First-principles data

Formula & Space group & Case & Theory & Density of states N(E) averaged over approximately E_F ± 0.4 eV [states/eV per atom] \\
\hline
HfNi₆Ge₆ & No. 191 & -0.75% (0001) biaxial strain & HSE12s+SOC & 0.402 \\
ordered Hf₀.₅Ti₀.₅Ag₅ & No. 139 & +1% strain along [001], no Poisson relaxation & AM05 & 0.578 \\